First-principles data

vapor-phase GeH2 insertion into a bond of SiBr4 producing GeH2BrSiBr3; ωB97M-V//ωB97X-D3(BJ) (remark: this method missed its lab check on activation energies); enthalpy of activation at 298 K (singlet pathway, from separated reactants) 0.3 kJ mol⁻¹
the gas-phase oxidative addition Rh(hfac)(CO) + H2O → RhH(hfac)(OH)(CO), hfac: hexafluoroacetylacetonate; PW6B95-D3(BJ)//ωB97X-D3(BJ) (remark: the same calculation in ωB97M-V missed its lab check on activation energies); enthalpy of activation at 298 K (singlet pathway, from separated reactants) 19.4 kJ mol⁻¹
reaction of TaCl3I2 with HI to form TaCl2I3 and HCl in the gas phase; ωB97M-V//ωB97X-D3(BJ) (remark: this method missed its lab check on activation energies); enthalpy of activation at 298 K (singlet pathway, from separated reactants) 35.0 kJ mol⁻¹
the gas-phase ligand exchange MoO2Br2 + SiCl(CH3)3 → MoO2BrCl + SiBr(CH3)3; ωB97M-V//ωB97X-D3(BJ) (remark: not checked against measurements); enthalpy of activation at 298 K (singlet pathway, from separated reactants) 101.5 kJ mol⁻¹
gas-phase ligand exchange NiH(tmeda)Cl + SiH4 → NiH2(tmeda) + SiH3Cl, tmeda: tetramethylethylenediamine; ωB97M-V//ωB97X-D3(BJ) (remark: not checked against measurements; a ground state's spin is unsure); enthalpy of activation at 298 K (singlet pathway, from separated reactants) 76.1 kJ mol⁻¹
the gas-phase protolysis SiH3N(CH3)2 + CH3CH(CH3)OH → SiH2(N(CH3)2)(OCH(CH3)2) + H2; CCSD(T)//ωB97X-D3(BJ) (remark: the same calculation in ωB97M-V missed its lab check on activation energies); enthalpy of activation at 298 K (singlet pathway, from separated reactants) 112.9 kJ mol⁻¹
gas-phase reaction of Ir(hfac)(CO)2 with HCl to give IrH(hfac)Cl(CO)2, hfac: hexafluoroacetylacetonate; PW6B95-D3(BJ)//ωB97X-D3(BJ) (remark: the same calculation in ωB97M-V missed its lab check on activation energies); enthalpy of activation at 298 K (singlet pathway, from separated reactants) 82.8 kJ mol⁻¹
vapor-phase SiCl2 insertion into a bond of Si(CH3)4 producing CH3Si(CH3)2SiCl2CH3; CCSD(T)//ωB97X-D3(BJ) (remark: the same calculation in ωB97M-V missed its lab check on activation energies); enthalpy of activation at 298 K (singlet pathway, from separated reactants) 110.2 kJ mol⁻¹
gas-phase ligand exchange between Mo(N(CH3)2)4 and Si2H6 yielding Mo(N(CH3)2)3(SiH3) and SiH3N(CH3)2; r²SCAN-D4//ωB97X-D3(BJ) (ωB97X-V for some structures) (remark: not checked against measurements); activation enthalpy ΔH‡ at 298 K for the triplet pathway from isolated reactants 92.4 kJ mol⁻¹
oxidative addition reaction Rh(CH2CHCH2)(CO) + HF → RhH(CH2CHCH2)F(CO) in the gas phase; ωB97M-V//ωB97X-D3(BJ) (remark: this method missed its lab check on activation energies); enthalpy of activation at 298 K (singlet pathway, from separated reactants) 35.8 kJ mol⁻¹
the gas-phase protolysis AlCl3 + PH3 → Al(PH2)Cl2 + HCl; CCSD(T)//ωB97X-D3(BJ) (remark: the same calculation in ωB97M-V missed its lab check on activation energies; the saddle lies below the separated products); enthalpy of activation at 298 K (singlet pathway, from separated reactants) 95.5 kJ mol⁻¹
gas-phase ligand exchange SiH3N(CH3)2 + Si(CH3)3(N(CH3)2) → SiH2(N(CH3)2)2 + SiH(CH3)3; PW6B95-D3(BJ)//ωB97X-D3(BJ) (remark: not checked against measurements; part of the path wasn't followed, so the barrier may be higher); enthalpy of activation at 298 K (singlet pathway, from separated reactants) 95.2 kJ mol⁻¹